DFT results

According to HSE06 on r2SCAN+rVV10 geometries, a freestanding Hf0.5Zr0.5O2 membrane with (110) faces and 6 cation layers, derived from the tetragonal P42/nmc polymorph (indexed on a 3.6 × 3.6 × 5.2 Å cell, Hf and Zr in alternate planes, with 3 H2O taken up on each face per 26 Å² cell) (remark: this method missed its lab check; some molecules are loosely bound and turn easily; sensitive to the arrangement of H; the k-mesh can miss a band edge) has an ionisation potential from the bulk valence band maximum at the higher-vacuum-level face of 7.08 eV and an IE from the bulk valence band edge (lower-E_vac face) of 6.76 eV. According to one-shot HSE06 on r2SCAN+rVV10 orbitals and geometries, a freestanding HfO2 membrane with (001) faces and 6 cation layers, derived from the tetragonal P42/nmc polymorph (indexed on a 3.6 × 3.6 × 5.2 Å cell, at +3% biaxial strain, bare, held to its symmetry) (remark: this method missed its lab check; keeps its phase only while its symmetry is held; the k-mesh can miss a band edge) has a bulk-referenced ionization potential (average of the two surfaces) of 8.65 eV. At the r2SCAN+rVV10 level, an isolated slab of 5 cation layers cut parallel to the (010) plane of β-Ga2O3 (space group C2/m) (indexed on a 12.2 × 3.0 × 5.8 Å cell, bare) (remark: the same calculation in HSE06 missed its lab check; it may have no barrier to the lower form; only metastable; the k-mesh can miss a band edge) shows an ionisation potential from the bulk valence band maximum at the higher-vacuum-level face of 8.45 eV and an IE from the bulk valence band edge (lower-E_vac face) of 7.68 eV. At the HSE06 on r2SCAN+rVV10 geometries level, a free-standing (100) slab of polar orthorhombic (Pca21) ZrO2 with 6 cation layers (polar axis c, with 2 × (O added as a peroxide) on each face per 26 Å² cell) (remark: this method missed its lab check; the k-mesh can miss a band edge) shows a bulk-referenced ionization potential (average of the two surfaces) of 9.88 eV. According to one-shot HSE06 on r2SCAN+rVV10 orbitals and geometries, a free-standing slab model of the anatase (I41/amd) TiO2 (112) surface containing 6 cation layers (with 1 H2O taken up on each face per 29 Å² cell) (remark: not checked against measurements; sensitive to the arrangement of H; the k-mesh can miss a band edge) has an ionisation energy (mean of both faces) of 8.02 eV. According to HSE06 on r2SCAN+rVV10 geometries, a free-standing rock-salt (Fm-3m) ZnO(110) slab with 9 cation layers (bare) (remark: this method missed its lab check; the k-mesh can miss a band edge) has a bulk-referenced ionization potential (average of the two surfaces) of 6.14 eV. At the one-shot HSE06 on r2SCAN+rVV10 orbitals and geometries level, a free-standing wurtzite (P6_3mc) AlN(10-10) slab with 6 cation layers (at -2% biaxial strain, bare) (remark: not checked against measurements; the k-mesh can miss a band edge) shows an ionisation energy (mean of both faces) of 6.56 eV, an electron affinity averaged over both surfaces of 2.55 eV and a theoretical energy band gap (counting any surface states) of 4.0 eV.